Relaxed structures from a DFT study of P substituting for Al at the coincidence interface of Al-terminated θ-CuAl2(001) with Ti(0001)

They can include metastable forms and reference structures, such as a clean host or a free molecule. Learned potentials proposed many of the starting structures, and made any amorphous part.

A periodic cell (Al59Cu30PTi60), relaxed in r2SCAN with the first 33 atoms held:
150
Lattice="6.0007 6.0007 0 -12.0015 6.0007 0 -1.7239 -0.3663 21.6312" pbc="T T T"
Cu -4.832 5.656 0.276
Al -7.832 8.625 0.277
Al -4.163 10.399 0.41
Al -1.536 2.36 0.466
Ti 0.922 6.165 18.392
Ti -7.492 8.605 18.368
Ti -3.84 4.972 18.502
Ti -0.301 1.353 18.566
Ti -6.139 2.636 18.611
Ti 3.599 5.186 18.623
Ti -8.747 3.722 18.656
Ti -0.957 4.064 18.813
Ti -9.323 6.45 18.86
Ti -4.796 7.582 18.874
Ti 1.766 3.114 19.14
Ti -6.548 5.341 19.232
Ti -2.065 6.854 19.246
Ti -3.009 1.9 19.301
Ti -5.499 10.45 19.293
Cu -2.578 4.207 20.701
Cu 0.561 7.338 20.675
Cu -8.02 9.751 20.707
Al -4.906 3.702 20.839
Cu -11.01 6.674 20.825
Al 1.985 5.353 20.946
Al -6.831 7.6 20.859
Al -1.377 0.163 21.082
Al -0.518 2.738 21.098
Al -9.131 5.097 21.092
Al -7.426 2.849 21.201
Al -4.099 6.186 21.247
Cu -3.94 8.69 21.194
Al -0.828 5.589 21.53
Cu -3.815 7.763 1.3
Cu -6.865 10.816 1.331
Cu -0.971 4.773 1.397
Cu 2.103 7.642 1.398
Cu -10.011 7.741 1.402
Cu -6.72 4.475 1.471
Al -7.88 6.634 2.372
Al -5.967 8.638 2.449
Al -2.956 3.707 2.605
Al 3.055 3.772 2.626
Al -1.934 6.737 2.587
Al -2.829 9.682 2.59
Al 0.068 2.728 2.66
Al -10.814 5.644 2.692
Al -4.863 5.686 2.718
Al 1.102 5.661 2.656
Al 4.145 6.714 2.674
Al 0.068 8.543 2.684
Cu -3.961 7.749 3.748
Cu -6.915 4.712 3.822
Cu -0.943 4.719 3.792
Cu -9.89 7.695 3.795
Cu 2.108 7.68 3.808
Cu -6.871 10.668 3.779
Al -3.024 5.674 4.936
Al -1.871 8.619 4.945
Al 0.027 0.741 4.996
Al -1.863 2.653 4.984
Al -4.866 3.732 4.995
Al 1.122 3.771 5.015
Al 3.072 5.621 5.022
Al -8.938 5.682 4.976
Al -6.011 6.788 4.982
Al 0.04 6.752 4.987
Al -7.879 8.675 5.014
Al -4.888 9.739 4.979
Cu -3.91 1.665 6.192
Cu -6.904 4.691 6.204
Cu -0.98 4.729 6.171
Cu -9.957 7.701 6.207
Cu -3.978 7.709 6.173
Cu -6.868 10.695 6.254
Al -2.989 9.763 7.114
Al -1.939 6.801 7.23
Al -0.062 2.684 7.325
Al -3.071 3.76 7.318
Al 1.138 5.567 7.302
Al -1.836 0.694 7.395
Al -5.938 2.636 7.359
Al 3.101 3.712 7.364
Al -10.876 5.681 7.385
Al -4.984 5.739 7.367
Al -7.88 6.785 7.35
Al -5.948 8.716 7.556
Cu -3.802 1.584 8.582
Cu -1.13 4.86 8.581
Cu -7.033 4.622 8.669
Cu -10.066 7.758 8.656
Cu -3.917 7.757 8.69
Cu -6.829 10.756 8.822
Al -3.473 5.509 9.626
Al -1.482 8.004 9.616
Al 2.938 5.3 9.71
Al -3.376 9.876 9.685
Al -2.161 2.964 9.831
Al 0.526 3.551 9.817
Al 0.52 6.331 9.82
Al -5.931 6.772 9.819
Al -8.02 8.742 9.778
Al -5.077 3.221 9.925
P -11.027 5.811 10.016
Al -8.528 6.23 9.968
Ti -5.717 9.377 11.127
Ti -1.512 5.458 11.421
Ti -3.486 1.331 11.514
Ti -7.079 4.403 11.477
Ti -10.32 7.865 11.528
Ti -0.861 0.11 11.593
Ti -3.206 8.111 11.645
Ti -3.608 3.925 12.049
Ti 1.238 4.896 11.987
Ti -9.702 4.982 12.126
Ti -7.359 7.355 12.051
Ti -0.134 7.578 12.141
Ti -1.014 2.702 12.283
Ti -4.858 6.081 12.334
Ti -8.278 9.833 12.315
Ti -5.784 10.632 13.912
Ti -5.646 3.416 14.015
Ti -2.151 7.009 13.996
Ti -4.636 8.184 14.002
Ti 1.586 3.388 14.109
Ti -0.927 4.595 14.071
Ti 3.833 5.84 14.053
Ti -9.303 6.924 14.053
Ti -3.203 2.27 14.172
Ti -8.391 3.596 14.246
Ti -6.867 5.753 14.158
Ti 0.064 1.246 14.431
Ti 1.179 6.109 14.401
Ti -7.199 8.409 14.629
Ti -3.57 4.891 14.664
Ti -0.298 7.571 16.032
Ti -9.866 5.094 16.16
Ti -8.67 9.975 16.165
Ti -1.432 2.763 16.296
Ti -5.081 6.39 16.319
Ti -3.019 0.634 16.547
Ti -6.667 4.175 16.565
Ti 0.737 4.247 16.626
Ti -12.501 5.443 16.634
Ti -10.188 7.741 16.624
Ti -5.383 9.032 16.617
Ti -4.154 3.028 16.696
Ti -1.74 5.433 16.651
Ti -7.715 6.584 16.667
Ti -2.914 7.898 16.683

A periodic cell (Al59Cu30PTi60), relaxed in r2SCAN with the first 33 atoms held:
150
Lattice="6.0007 6.0007 0 -12.0015 6.0007 0 -1.7239 -0.3663 21.6312" pbc="T T T"
Cu -4.832 5.656 0.276
Al -7.832 8.625 0.277
Al -4.163 10.399 0.41
Al -1.536 2.36 0.466
Ti 0.922 6.165 18.392
Ti -7.492 8.605 18.368
Ti -3.84 4.972 18.502
Ti -0.301 1.353 18.566
Ti -6.139 2.636 18.611
Ti 3.599 5.186 18.623
Ti -8.747 3.722 18.656
Ti -0.957 4.064 18.813
Ti -9.323 6.45 18.86
Ti -4.796 7.582 18.874
Ti 1.766 3.114 19.14
Ti -6.548 5.341 19.232
Ti -2.065 6.854 19.246
Ti -3.009 1.9 19.301
Ti -5.499 10.45 19.293
Cu -2.578 4.207 20.701
Cu 0.561 7.338 20.675
Cu -8.02 9.751 20.707
Al -4.906 3.702 20.839
Cu -11.01 6.674 20.825
Al 1.985 5.353 20.946
Al -6.831 7.6 20.859
Al -1.377 0.163 21.082
Al -0.518 2.738 21.098
Al -9.131 5.097 21.092
Al -7.426 2.849 21.201
Al -4.099 6.186 21.247
Cu -3.94 8.69 21.194
Al -0.828 5.589 21.53
Cu -3.809 7.782 1.313
Cu -6.855 10.823 1.319
Cu -0.97 4.796 1.394
Cu 2.115 7.664 1.398
Cu -10 7.761 1.396
Cu -6.711 4.491 1.48
Al -7.874 6.648 2.378
Al -5.957 8.651 2.464
Al 0.08 2.751 2.643
Al -2.956 3.751 2.595
Al 3.069 3.79 2.607
Al -1.919 6.774 2.595
Al -2.815 9.711 2.603
Al -10.805 5.671 2.676
Al -4.853 5.734 2.726
Al 1.112 5.692 2.652
Al 4.174 6.732 2.664
Al 0.084 8.571 2.702
Cu -6.889 4.74 3.833
Cu -0.925 4.75 3.783
Cu -9.874 7.714 3.781
Cu 2.14 7.714 3.802
Cu -3.936 7.791 3.778
Cu -6.85 10.679 3.761
Al 0.063 0.735 4.985
Al -1.814 2.683 4.963
Al -4.83 3.775 4.99
Al 1.151 3.8 4.975
Al 3.09 5.621 4.968
Al -8.907 5.699 4.99
Al -2.99 5.728 4.954
Al -5.973 6.819 5.012
Al 0.053 6.815 4.981
Al -7.857 8.685 4.988
Al -1.877 8.698 5.024
Al -4.838 9.789 4.995
Cu -3.85 1.708 6.178
Cu -6.865 4.714 6.218
Cu -0.926 4.782 6.151
Cu -9.942 7.727 6.181
Cu -3.935 7.782 6.218
Cu -6.831 10.68 6.237
Al -1.804 0.679 7.248
Al -5.861 2.635 7.35
Al -0.015 2.75 7.301
Al -3.005 3.852 7.272
Al 1.222 5.616 7.283
Al -1.923 6.852 7.276
Al 3.134 3.711 7.363
Al -10.785 5.629 7.38
Al -4.907 5.793 7.355
Al -7.891 6.753 7.353
Al -2.873 9.76 7.43
Al -5.931 8.678 7.527
Cu -0.988 4.957 8.538
Cu -3.665 1.666 8.567
Cu -10.08 7.759 8.599
Cu -6.803 4.612 8.67
Cu -3.912 7.877 8.785
Cu -6.808 10.676 8.805
Al -0.645 1.273 9.577
Al -1.488 8.262 9.579
Al 3.006 5.29 9.699
Al -3.463 5.687 9.681
Al -8.071 8.555 9.719
Al -2.252 3.361 9.839
Al -8.738 5.705 9.752
Al 0.576 6.469 9.774
Al -5.997 6.737 9.778
Al -4.991 3.28 9.935
Al 0.667 3.662 9.851
P -11.074 5.284 10.211
Ti -5.823 9.125 11.285
Ti -3.318 1.389 11.378
Ti -1.436 5.567 11.402
Ti -10.388 7.569 11.361
Ti -6.977 4.376 11.543
Ti -3.169 8.158 11.599
Ti -12.86 5.861 11.795
Ti 1.325 5.06 12.018
Ti -7.636 7.091 11.952
Ti -0.901 2.641 12.133
Ti -3.552 4.008 12.095
Ti -0.051 7.658 12.117
Ti -9.674 4.859 12.203
Ti -4.895 6.188 12.323
Ti -8.408 9.627 12.279
Ti -2.137 7.008 13.949
Ti -5.616 3.423 14.046
Ti -0.982 4.564 14.036
Ti -9.428 6.886 14.025
Ti -4.597 8.188 14.014
Ti -5.78 10.584 14.038
Ti -3.166 2.235 14.087
Ti 1.464 3.357 14.07
Ti 3.731 5.696 14.06
Ti -6.87 5.755 14.181
Ti -8.352 3.597 14.3
Ti -0.08 1.212 14.486
Ti 1.105 6.12 14.454
Ti -7.229 8.361 14.502
Ti -3.594 4.91 14.692
Ti -0.327 7.578 16.056
Ti -8.692 9.922 16.149
Ti -9.872 5.073 16.2
Ti -1.472 2.764 16.341
Ti -5.103 6.381 16.337
Ti -3.037 0.611 16.518
Ti -6.669 4.185 16.585
Ti 0.718 4.229 16.615
Ti -1.75 5.432 16.649
Ti -7.741 6.604 16.646
Ti -10.236 7.721 16.604
Ti -5.421 9.009 16.601
Ti -4.165 3.017 16.684
Ti -12.526 5.417 16.663
Ti -2.934 7.888 16.681

A periodic cell (Al59Cu30PTi60), relaxed in r2SCAN with the first 33 atoms held:
150
Lattice="6.0007 6.0007 0 -12.0015 6.0007 0 -1.7239 -0.3663 21.6312" pbc="T T T"
Cu -4.832 5.656 0.276
Al -7.832 8.625 0.277
Al -4.163 10.399 0.41
Al -1.536 2.36 0.466
Ti 0.922 6.165 18.392
Ti -7.492 8.605 18.368
Ti -3.84 4.972 18.502
Ti -0.301 1.353 18.566
Ti -6.139 2.636 18.611
Ti 3.599 5.186 18.623
Ti -8.747 3.722 18.656
Ti -0.957 4.064 18.813
Ti -9.323 6.45 18.86
Ti -4.796 7.582 18.874
Ti 1.766 3.114 19.14
Ti -6.548 5.341 19.232
Ti -2.065 6.854 19.246
Ti -3.009 1.9 19.301
Ti -5.499 10.45 19.293
Cu -2.578 4.207 20.701
Cu 0.561 7.338 20.675
Cu -8.02 9.751 20.707
Al -4.906 3.702 20.839
Cu -11.01 6.674 20.825
Al 1.985 5.353 20.946
Al -6.831 7.6 20.859
Al -1.377 0.163 21.082
Al -0.518 2.738 21.098
Al -9.131 5.097 21.092
Al -7.426 2.849 21.201
Al -4.099 6.186 21.247
Cu -3.94 8.69 21.194
Al -0.828 5.589 21.53
Cu -3.789 7.76 1.337
Cu -6.85 10.802 1.324
Cu -0.941 4.781 1.412
Cu -9.992 7.741 1.386
Cu 2.126 7.665 1.393
Cu -6.714 4.484 1.476
Al -7.844 6.651 2.373
Al -5.92 8.626 2.471
Al 0.096 2.724 2.645
Al -2.931 3.74 2.617
Al 3.075 3.77 2.599
Al -1.889 6.754 2.627
Al -2.805 9.687 2.619
Al -10.794 5.648 2.675
Al -4.816 5.725 2.729
Al 1.132 5.686 2.659
Al 4.179 6.716 2.65
Al 0.11 8.569 2.697
Cu -6.871 4.726 3.822
Cu -0.902 4.727 3.814
Cu -9.843 7.678 3.762
Cu 2.157 7.699 3.8
Cu -3.877 7.755 3.834
Cu -6.831 10.653 3.75
Al -7.821 8.647 4.945
Al 0.079 0.715 4.961
Al -1.799 2.657 4.97
Al -4.792 3.766 4.976
Al 1.193 3.757 4.957
Al -8.902 5.645 4.971
Al 3.099 5.62 4.958
Al -5.912 6.796 5.009
Al 0.082 6.772 4.997
Al -4.828 9.719 5.043
Al -2.921 5.707 5.052
Al -1.835 8.649 5.054
Cu -3.837 1.718 6.192
Cu -6.86 4.698 6.189
Cu -0.869 4.731 6.2
Cu -9.864 7.676 6.152
Cu -6.856 10.654 6.189
Cu -3.83 7.732 6.325
Al 0.085 2.638 7.238
Al -1.811 0.674 7.255
Al -5.938 2.556 7.264
Al -10.804 5.59 7.314
Al 1.285 5.586 7.271
Al -4.837 5.726 7.266
Al -7.781 6.761 7.338
Al 3.167 3.657 7.363
Al -2.911 3.782 7.35
Al -5.826 8.667 7.528
Al -2.828 9.689 7.508
Al -1.935 6.617 7.659
Cu -3.741 1.662 8.6
Cu -6.707 4.676 8.593
Cu -0.745 4.653 8.595
Cu -9.905 7.557 8.553
Cu -6.801 10.697 8.721
Cu -3.787 7.644 9.095
Al -0.359 1.142 9.45
Al -1.364 8.462 9.602
Al 1.128 3.476 9.667
Al -4.211 5.066 9.712
Al 3.062 5.39 9.654
Al 0.487 6.436 9.694
Al -4.621 10.084 9.693
Al -8.63 5.726 9.771
Al -6.094 6.863 9.769
Al -8.056 8.677 9.783
Al -2.177 3.187 9.902
P -4.803 2.774 10.413
Ti -1.928 5.936 10.844
Ti -6.577 4.46 11.344
Ti -10.362 7.436 11.395
Ti -3.343 1.106 11.619
Ti -6.705 11.595 11.564
Ti -2.994 8.546 11.721
Ti -5.984 8.997 11.761
Ti 0.619 4.894 11.865
Ti -7.742 7.058 11.96
Ti -0.883 2.384 12.107
Ti -0.114 7.57 12.109
Ti -3.473 3.98 12.15
Ti -9.668 4.95 12.196
Ti -4.699 6.345 12.185
Ti -8.723 9.745 12.193
Ti -2.186 6.953 13.837
Ti -5.688 3.423 14.001
Ti -1.104 4.513 13.976
Ti 3.779 5.726 13.957
Ti 1.375 3.335 14.074
Ti -6.779 5.855 14.112
Ti -9.412 6.9 14.097
Ti -4.556 8.188 14.11
Ti -5.706 10.627 14.065
Ti -3.213 2.271 14.154
Ti -8.349 3.679 14.296
Ti 1.149 6.049 14.336
Ti -7.254 8.485 14.426
Ti -0.084 1.204 14.501
Ti -3.682 4.921 14.746
Ti -0.341 7.573 15.997
Ti -8.746 9.95 16.111
Ti -9.875 5.081 16.266
Ti -1.503 2.76 16.367
Ti -5.123 6.373 16.411
Ti -3.063 0.603 16.494
Ti -6.694 4.193 16.551
Ti 0.679 4.238 16.599
Ti -12.55 5.423 16.647
Ti -1.763 5.436 16.634
Ti -7.751 6.651 16.6
Ti -10.255 7.737 16.629
Ti -5.44 9.009 16.616
Ti -4.194 3.006 16.708
Ti -2.935 7.889 16.672

A periodic cell (Al59Cu30PTi60), relaxed in r2SCAN with the first 33 atoms held:
150
Lattice="6.0007 6.0007 0 -12.0015 6.0007 0 -1.7239 -0.3663 21.6312" pbc="T T T"
Cu -4.832 5.656 0.276
Al -7.832 8.625 0.277
Al -4.163 10.399 0.41
Al -1.536 2.36 0.466
Ti 0.922 6.165 18.392
Ti -7.492 8.605 18.368
Ti -3.84 4.972 18.502
Ti -0.301 1.353 18.566
Ti -6.139 2.636 18.611
Ti 3.599 5.186 18.623
Ti -8.747 3.722 18.656
Ti -0.957 4.064 18.813
Ti -9.323 6.45 18.86
Ti -4.796 7.582 18.874
Ti 1.766 3.114 19.14
Ti -6.548 5.341 19.232
Ti -2.065 6.854 19.246
Ti -3.009 1.9 19.301
Ti -5.499 10.45 19.293
Cu -2.578 4.207 20.701
Cu 0.561 7.338 20.675
Cu -8.02 9.751 20.707
Al -4.906 3.702 20.839
Cu -11.01 6.674 20.825
Al 1.985 5.353 20.946
Al -6.831 7.6 20.859
Al -1.377 0.163 21.082
Al -0.518 2.738 21.098
Al -9.131 5.097 21.092
Al -7.426 2.849 21.201
Al -4.099 6.186 21.247
Cu -3.94 8.69 21.194
Al -0.828 5.589 21.53
Cu -3.851 7.825 1.321
Cu -6.919 10.866 1.291
Cu -1.084 4.856 1.382
Cu -10.058 7.787 1.379
Cu 1.97 7.812 1.369
Cu -6.76 4.532 1.498
Al -7.943 6.705 2.373
Al 2.946 3.863 2.53
Al -6.018 8.712 2.454
Al -0.007 2.805 2.628
Al -3.081 3.849 2.567
Al -10.881 5.718 2.644
Al 0.997 5.777 2.639
Al -2.02 6.809 2.628
Al 4.036 6.784 2.602
Al -2.886 9.763 2.634
Al -4.965 5.841 2.747
Al -0.04 8.619 2.736
Cu -6.969 10.752 3.702
Cu -3.962 1.798 3.77
Cu -1.037 4.795 3.776
Cu -9.967 7.79 3.752
Cu -4.02 7.867 3.812
Cu -6.995 4.814 3.86
Al -0.065 0.843 4.889
Al -1.948 2.759 4.95
Al 2.944 5.707 4.909
Al -7.965 8.757 4.932
Al -4.947 3.854 5.011
Al 1.034 3.872 4.963
Al -9.026 5.783 4.981
Al -3.093 5.819 5.014
Al -0.05 6.856 4.979
Al -4.978 9.852 4.979
Al -6.063 6.899 5.056
Al -1.954 8.746 5.056
Cu -3.994 1.788 6.147
Cu -7.018 10.771 6.136
Cu -1.057 4.836 6.154
Cu -10.031 7.833 6.157
Cu -7.003 4.795 6.252
Cu -4.024 7.889 6.277
Al -11.003 5.786 7.142
Al -1.947 0.807 7.167
Al -0.098 2.794 7.283
Al -3.137 3.897 7.276
Al 1.059 5.695 7.279
Al -7.947 6.882 7.34
Al -5.984 2.725 7.386
Al 3.022 3.753 7.353
Al -4.995 5.854 7.378
Al -1.989 6.949 7.381
Al -3.057 9.921 7.374
Al -6.031 8.803 7.54
Cu -1.137 4.976 8.545
Cu -3.866 1.703 8.551
Cu -10.102 7.731 8.636
Cu -6.942 4.692 8.703
Cu -6.971 10.843 8.657
Cu -3.974 7.957 8.82
Al -0.772 1.299 9.528
Al 2.808 5.39 9.558
Al -3.402 5.734 9.691
Al -2.384 3.321 9.822
Al 0.538 3.684 9.783
Al -10.92 5.443 9.771
Al 0.292 6.56 9.796
Al -5.988 6.791 9.768
Al -8.534 6.283 9.947
Al -8.029 8.914 9.895
Al -5.194 3.231 9.988
P -2.965 9.788 9.95
Ti -5.407 9.085 11.213
Ti -3.408 1.356 11.37
Ti -6.966 4.552 11.518
Ti -1.408 5.36 11.513
Ti -10.37 7.781 11.467
Ti -6.948 11.601 11.537
Ti -2.611 8.054 11.598
Ti 1.405 4.944 11.924
Ti -1.015 2.486 12.116
Ti -3.62 3.96 12.093
Ti -9.649 4.99 12.126
Ti -7.326 7.319 12.058
Ti -4.732 6.257 12.246
Ti 0.037 7.472 12.289
Ti -8.351 9.573 12.539
Ti -4.513 8.184 13.946
Ti -5.734 10.563 13.927
Ti -5.627 3.4 14.023
Ti 3.839 5.759 14.023
Ti -2.076 6.932 14.038
Ti -3.197 2.214 14.112
Ti 1.497 3.292 14.116
Ti -0.945 4.464 14.077
Ti -9.266 6.902 14.061
Ti -8.312 3.58 14.196
Ti -6.768 5.735 14.167
Ti 0.047 1.157 14.409
Ti 1.187 5.994 14.439
Ti -3.564 4.869 14.693
Ti -7.106 8.337 14.666
Ti -0.251 7.543 16.044
Ti -9.829 5.057 16.135
Ti -8.666 9.932 16.128
Ti -1.427 2.711 16.297
Ti -5.038 6.387 16.334
Ti -3.009 0.59 16.518
Ti -6.631 4.16 16.564
Ti 0.739 4.191 16.639
Ti -12.487 5.407 16.645
Ti -10.179 7.696 16.623
Ti -5.345 9.016 16.619
Ti -4.124 2.998 16.706
Ti -1.723 5.407 16.652
Ti -7.691 6.554 16.684
Ti -2.868 7.896 16.683

A periodic cell (Al60Cu30Ti60), relaxed in r2SCAN with the first 33 atoms held:
150
Lattice="6.0007 6.0007 0 -12.0015 6.0007 0 -1.7239 -0.3663 21.6312" pbc="T T T"
Cu -4.832 5.656 0.276
Al -7.832 8.625 0.277
Al -4.163 10.399 0.41
Al -1.536 2.36 0.466
Ti 0.922 6.165 18.392
Ti -7.492 8.605 18.368
Ti -3.84 4.972 18.502
Ti -0.301 1.353 18.566
Ti -6.139 2.636 18.611
Ti 3.599 5.186 18.623
Ti -8.747 3.722 18.656
Ti -0.957 4.064 18.813
Ti -9.323 6.45 18.86
Ti -4.796 7.582 18.874
Ti 1.766 3.114 19.14
Ti -6.548 5.341 19.232
Ti -2.065 6.854 19.246
Ti -3.009 1.9 19.301
Ti -5.499 10.45 19.293
Cu -2.578 4.207 20.701
Cu 0.561 7.338 20.675
Cu -8.02 9.751 20.707
Al -4.906 3.702 20.839
Cu -11.01 6.674 20.825
Al 1.985 5.353 20.946
Al -6.831 7.6 20.859
Al -1.377 0.163 21.082
Al -0.518 2.738 21.098
Al -9.131 5.097 21.092
Al -7.426 2.849 21.201
Al -4.099 6.186 21.247
Cu -3.94 8.69 21.194
Al -0.828 5.589 21.53
Cu -3.846 7.82 1.306
Cu -6.914 10.869 1.294
Cu -1.068 4.848 1.378
Cu -10.055 7.785 1.382
Cu 1.984 7.798 1.365
Cu -6.753 4.524 1.481
Al -7.94 6.703 2.359
Al -6.016 8.715 2.436
Al 2.956 3.857 2.537
Al 0.002 2.803 2.629
Al -3.065 3.837 2.563
Al 1.009 5.768 2.636
Al -2.009 6.803 2.604
Al 4.047 6.783 2.607
Al -2.88 9.758 2.613
Al -10.871 5.715 2.652
Al -4.953 5.823 2.727
Al -0.03 8.609 2.71
Cu -6.963 10.754 3.71
Cu -3.956 1.792 3.761
Cu -6.992 4.814 3.823
Cu -1.028 4.792 3.769
Cu -9.962 7.787 3.76
Cu -4.023 7.86 3.768
Al -0.063 0.85 4.903
Al -1.947 2.76 4.948
Al 2.946 5.715 4.914
Al -4.942 3.849 4.977
Al 1.038 3.874 4.965
Al -9.021 5.785 4.981
Al -3.087 5.806 4.981
Al -0.039 6.848 4.966
Al -6.077 6.903 5.003
Al -1.938 8.728 5.004
Al -7.971 8.774 4.951
Al -4.977 9.85 4.974
Cu -4.002 1.791 6.139
Cu -1.059 4.844 6.149
Cu -7.014 10.792 6.146
Cu -6.978 4.82 6.194
Cu -10.033 7.837 6.168
Cu -4.049 7.853 6.191
Al -1.969 0.828 7.187
Al -11.014 5.81 7.184
Al -3.036 9.876 7.219
Al -0.107 2.811 7.285
Al -3.143 3.902 7.255
Al 1.044 5.707 7.281
Al -7.949 6.9 7.333
Al -6.006 2.763 7.354
Al 3.014 3.771 7.36
Al -5 5.858 7.364
Al -2.011 6.975 7.358
Al -6.04 8.834 7.523
Cu -3.923 1.74 8.546
Cu -1.161 5.002 8.537
Cu -6.972 4.767 8.64
Cu -10.119 7.772 8.651
Cu -4.026 7.909 8.698
Cu -6.994 10.877 8.665
Al -0.757 1.328 9.535
Al 2.784 5.424 9.55
Al -3.377 5.805 9.726
Al -2.415 3.344 9.804
Al 0.52 3.72 9.784
Al -10.939 5.475 9.822
Al 0.255 6.577 9.8
Al -5.982 6.809 9.782
Al -2.896 9.728 9.807
Al -8.038 8.929 9.898
Al -5.275 3.271 9.972
Al -8.54 6.296 9.961
Ti -5.416 9.107 11.216
Ti -3.452 1.393 11.356
Ti -1.413 5.346 11.533
Ti -10.383 7.835 11.491
Ti -6.949 4.634 11.588
Ti -6.998 11.645 11.558
Ti -2.675 8.014 11.726
Ti 1.409 4.973 11.925
Ti -1.046 2.498 12.118
Ti -3.655 3.967 12.076
Ti -9.642 4.939 12.122
Ti -7.307 7.367 12.066
Ti -4.774 6.243 12.308
Ti 0.008 7.478 12.304
Ti -8.354 9.589 12.55
Ti -5.745 10.576 13.928
Ti -5.638 3.408 14.038
Ti 3.831 5.764 14.039
Ti -9.269 6.896 14.039
Ti -4.528 8.197 13.969
Ti -3.211 2.21 14.107
Ti 1.498 3.297 14.119
Ti -0.944 4.46 14.089
Ti -2.075 6.932 14.094
Ti -6.791 5.75 14.202
Ti -8.327 3.58 14.26
Ti 0.04 1.168 14.407
Ti 1.178 5.998 14.443
Ti -3.56 4.857 14.689
Ti -7.121 8.349 14.687
Ti -0.246 7.542 16.06
Ti -8.675 9.938 16.141
Ti -9.843 5.071 16.153
Ti -1.433 2.709 16.296
Ti -5.036 6.391 16.328
Ti -3.013 0.594 16.522
Ti -6.631 4.162 16.58
Ti 0.733 4.191 16.639
Ti -12.494 5.411 16.647
Ti -10.182 7.701 16.62
Ti -5.348 9.022 16.629
Ti -4.125 2.999 16.708
Ti -1.727 5.403 16.658
Ti -7.694 6.557 16.694
Ti -2.869 7.893 16.706

A periodic cell (Al59Cu30PTi60), relaxed in r2SCAN with the first 33 atoms held:
150
Lattice="6.0007 6.0007 0 -12.0015 6.0007 0 -1.7239 -0.3663 21.6312" pbc="T T T"
Cu -4.832 5.656 0.276
Al -7.832 8.625 0.277
Al -4.163 10.399 0.41
Al -1.536 2.36 0.466
Ti 0.922 6.165 18.392
Ti -7.492 8.605 18.368
Ti -3.84 4.972 18.502
Ti -0.301 1.353 18.566
Ti -6.139 2.636 18.611
Ti 3.599 5.186 18.623
Ti -8.747 3.722 18.656
Ti -0.957 4.064 18.813
Ti -9.323 6.45 18.86
Ti -4.796 7.582 18.874
Ti 1.766 3.114 19.14
Ti -6.548 5.341 19.232
Ti -2.065 6.854 19.246
Ti -3.009 1.9 19.301
Ti -5.499 10.45 19.293
Cu -2.578 4.207 20.701
Cu 0.561 7.338 20.675
Cu -8.02 9.751 20.707
Al -4.906 3.702 20.839
Cu -11.01 6.674 20.825
Al 1.985 5.353 20.946
Al -6.831 7.6 20.859
Al -1.377 0.163 21.082
Al -0.518 2.738 21.098
Al -9.131 5.097 21.092
Al -7.426 2.849 21.201
Al -4.099 6.186 21.247
Cu -3.94 8.69 21.194
Al -0.828 5.589 21.53
Cu -3.808 7.787 1.298
Cu -6.867 10.832 1.312
Cu -0.965 4.792 1.391
Cu 2.117 7.658 1.395
Cu -10.005 7.77 1.392
Cu -6.732 4.489 1.477
Al -7.874 6.664 2.376
Al -5.96 8.66 2.435
Al -2.953 3.743 2.592
Al 3.064 3.793 2.592
Al -10.834 5.702 2.649
Al -1.921 6.774 2.577
Al -2.862 9.74 2.613
Al 0.067 2.741 2.65
Al -4.869 5.714 2.715
Al 1.11 5.692 2.654
Al 4.181 6.748 2.665
Al 0.085 8.57 2.685
Cu -3.954 7.78 3.74
Cu -6.86 10.692 3.743
Cu -3.862 1.715 3.797
Cu -6.918 4.739 3.825
Cu -0.93 4.749 3.779
Cu -9.885 7.727 3.777
Al 3.085 5.629 4.945
Al -3.005 5.696 4.91
Al -1.854 8.649 4.935
Al -4.86 9.794 4.941
Al 0.101 0.717 5.038
Al -1.812 2.683 4.959
Al -4.848 3.767 4.978
Al 1.147 3.813 4.958
Al -8.951 5.724 4.972
Al -6.003 6.806 4.982
Al 0.077 6.797 4.977
Al -7.87 8.704 4.963
Cu -3.971 7.743 6.149
Cu -3.848 1.717 6.18
Cu -6.898 4.709 6.199
Cu -0.929 4.779 6.163
Cu -9.926 7.772 6.176
Cu -6.845 10.683 6.19
Al -3.04 9.844 7.105
Al -1.775 0.68 7.212
Al -1.907 6.901 7.151
Al 0.02 2.753 7.284
Al -3.026 3.889 7.267
Al 1.234 5.63 7.286
Al -7.924 6.804 7.327
Al -5.86 2.691 7.374
Al 3.162 3.736 7.359
Al -4.989 5.777 7.383
Al -5.989 8.71 7.472
Cu -3.636 1.712 8.563
Cu -7.042 4.624 8.649
Cu -1.011 5.075 8.55
Cu -10.056 7.809 8.62
Cu -3.961 7.82 8.628
Cu -6.737 10.773 8.755
Al -0.726 1.331 9.566
Al -1.411 7.898 9.621
Al 3.079 5.274 9.72
Al -3.435 5.733 9.743
Al -2.267 3.414 9.83
Al 0.604 3.706 9.833
Al 0.716 6.422 9.825
Al -5.959 6.724 9.816
Al -7.972 8.716 9.762
Al -3.265 9.768 9.756
Al -8.587 6.174 9.893
Al -5.029 3.299 9.951
P -10.977 5.566 10.069
Ti -5.66 9.212 11.23
Ti -3.25 1.388 11.378
Ti -1.349 5.523 11.407
Ti -10.332 7.777 11.413
Ti -7.065 4.367 11.477
Ti -3.111 7.998 11.673
Ti -12.757 5.876 11.782
Ti 1.425 5.021 12.017
Ti -7.468 7.253 12.033
Ti -0.912 2.65 12.14
Ti -3.534 4.005 12.102
Ti 0.006 7.636 12.143
Ti -9.688 4.928 12.173
Ti -4.943 6.12 12.367
Ti -8.279 9.673 12.357
Ti -5.629 3.42 14.043
Ti -9.383 6.921 14.032
Ti -2.103 6.983 14.006
Ti -4.607 8.159 14.024
Ti -5.764 10.577 14.026
Ti -3.171 2.241 14.093
Ti 1.513 3.37 14.086
Ti -0.96 4.548 14.056
Ti 3.783 5.738 14.067
Ti -6.91 5.727 14.19
Ti -8.377 3.57 14.272
Ti -0.026 1.216 14.47
Ti 1.129 6.105 14.455
Ti -7.199 8.35 14.618
Ti -3.596 4.904 14.691
Ti -0.306 7.567 16.06
Ti -9.861 5.079 16.181
Ti -8.683 9.941 16.166
Ti -1.457 2.753 16.329
Ti -5.101 6.377 16.334
Ti -3.027 0.615 16.525
Ti -6.668 4.168 16.581
Ti 0.724 4.225 16.624
Ti -1.746 5.423 16.648
Ti -10.215 7.724 16.612
Ti -5.393 9.016 16.62
Ti -4.157 3.015 16.687
Ti -12.511 5.421 16.667
Ti -7.731 6.577 16.678
Ti -2.923 7.884 16.689
